ordered AlAs0.75Sb0.25 (Pmm2) by LDA (remark: doubtful: it includes the strain energy of another functional's geometry) → formation energy -0.37 eV per atom
Y3ZnGa3Ge2 (P-62m) by AM05 → formation energy -0.68 eV per atom